beta-molybdenum disilicide (P6222) | PET-OMAD-S (machine-learned potential) | C44 127.0 GPa | Poisson's ratio from the Hill-averaged bulk and shear moduli 0.229 | polycrystalline longitudinal elastic wave velocity v_l 7.716 km/s | polycrystalline shear wave velocity 4.574 km/s | Debye temperature from elastic constants 637.9 K [observed: MoSi2 (I4/mmm): Debye temperature = 684 K; MoSi2 (tetragonal, I4/mmm): Poisson's ratio = 0.167 (about 96% dense, 6.041 g/cc)]
VNb2MoSi8 (P4/mmm) | PET-OMat-S (machine-learned potential) | C44 161.2 GPa